DFT results

the La-Co-Ga compound La<sub>2</sub>CoGa (R3m) was studied in HSE06, where its calculated band gap equals 0.00 eV.